Simulation summary

S substituting for Cl (4-fold site) in Rb2AgBiCl6 (I4/m) (1 in 18) was studied in r2SCAN, where its substitution energy E_sub equals 2.44 eV.

Within r²SCAN+D3(BJ), a bromine atom occupying a selenium lattice site (site 6 of 7) in Sn3GeSSe7 (P3m1, trigonal) (1-in-21 replacement) is found to have a substitution energy E_sub of -0.31 eV.

A selenium atom occupying an oxygen lattice site in LiNbO2 (P63/mmc, hexagonal) (1-in-16 replacement) was studied in SevenNet-l3i5 (machine-learned potential), where its substitution energy E_sub equals 4.75 eV.

Within r2SCAN, a selenium atom occupying an oxygen lattice site (site 3 of 3) in CaNb3O6 (Immm, orthorhombic) (1-in-24 replacement) is found to have a substitution energy E_sub of 5.08 eV.

Within r²SCAN+rVV10, a copper atom occupying a palladium lattice site (4-fold site) in Sr2Pd3ZnSi4 (C222, orthorhombic) (1-in-9 replacement) (remark: doubtful: it includes the strain energy of another functional's geometry) is found to have a substitution energy E_sub of 1.00 eV.

Au substituting for Pd in SrPdIn4 (P21/m) (1 in 4) was studied in r²SCAN+rVV10 (remark: doubtful), where its substitution energy E_sub equals 0.40 eV.

Within HSE06, an aluminum atom occupying a lead lattice site (site 4 of 4) in Pb7STe6 (P-1, triclinic) (1-in-14 replacement) is found to have a substitution energy E_sub of 0.32 eV.

Within r²SCAN+D4, a mercury atom occupying an indium lattice site in delafossite AgInO2 (1-in-7 replacement) is found to have a substitution energy E_sub of 4.84 eV.

An yttrium atom occupying a platinum lattice site in A15 Nb3Pt (1-in-8 replacement) was studied in r²SCAN-L (remark: doubtful: it includes the strain energy of another functional's geometry), where its substitution energy E_sub equals 3.44 eV.

Within optB88-vdW, Zr substituting for Y in Y2RuAgC (P4/mmm) (1 in 12) (remark: doubtful: it includes the strain energy of another functional's geometry) is found to have a substitution energy E_sub of 0.43 eV.

As substituting for Nb in palmierite-type Ba3Nb2O8 (R-3m) (1 in 4) was studied in PET-OMat-S (machine-learned potential), where its substitution energy E_sub equals 3.86 eV.

A lead atom occupying a molybdenum lattice site (next to 3 Mo, 1 Ti and 12 V) in TiV8Mo3 (P3m1, trigonal) (1-in-9 replacement) was studied in rev-vdW-DF2 (remark: doubtful: it includes the strain energy of another functional's geometry), where its substitution energy E_sub equals 1.30 eV.

A nickel atom occupying a ruthenium lattice site in La5Ru2Au (Fmmm, orthorhombic) (1-in-8 replacement) was studied in LDA (remark: doubtful: it includes the strain energy of another functional's geometry), where its substitution energy E_sub equals 0.18 eV.

Within PBEsol, a phosphorus atom occupying an antimony lattice site in FrNa2SbS4 (I-42m, tetragonal) (1-in-4 replacement) is found to have a substitution energy E_sub of -0.78 eV.

La substituting for Sr in SrNi2Si2N (I4/mmm) (1 in 5) was studied in SOGGA11 (remark: doubtful: it includes the strain energy of another functional's geometry), where its substitution energy E_sub equals -1.21 eV.

Within PBEsol, C substituting for B in Sc2FeIr5B2 (P4/mbm) (1 in 8) is found to have a substitution energy E_sub of 2.39 eV.